PW6B95-D3(BJ)//ωB97X-D3(BJ) predicts that the gas-phase oxidative addition RhCp(CO) + HF → RhHCpF(CO) (remark: the same calculation in ωB97M-V missed its lab check on activation energies) has a ΔH‡(298 K) relative to separated reactants on the singlet surface of 12.2 kJ/mol.